Computed values

According to PBEsol, Ba2CaMgZn2Se6 (C2/m) (remark: doubtful: the cell and its end members may not have kept one structure) has an energy of mixing from BaCaZnSe3 and BaMgZnSe3 in the Cmcm structure of -0.433 meV/atom.